Calculated properties

DFT-PBE run on Pt10In2CS in Pmmm, at 1.5 GPa finished: longest distance from In to its first shell of neighbours = 2.969 Å, change in volume = -0.772 %
DFT (LDA) run on In₆AlAs₄Sb₃ in No. 44, -0.5% (001) biaxial strain finished: longest distance from In to its first shell of neighbours = 2.761 Å, strain normal to the (001) plane = 0.575 %
DFT-r2SCAN run on ordered InP₀.₇₅As₀.₂₅ in No. 8, +1.5% (001) biaxial strain finished: longest distance from In to its first shell of neighbours = 2.647 Å, strain normal to the (001) plane = -1.285 %
DFT (LDA) run on ordered In₂S₂.₅Se₀.₅ in No. 5, +0.5% uniaxial strain parallel to [100] finished: longest distance from In to its first shell of neighbours = 2.738 Å, mean transverse strain = -0.184 %